1T-HfTe2 (space group P-3m1) by r2SCAN+rVV10 -> exfoliation energy 20.1 meV/Å²
trigonal NiAl₂Se₄ (space group P3̄m1) by r2SCAN+rVV10 -> exfoliation energy 15.4 meV/Å², exfoliation energy without the dispersion term 2.61 meV/Å²
trigonal PrRhBr (space group P3̄m1) by r2SCAN+rVV10 -> exfoliation energy 13.35 meV/Å²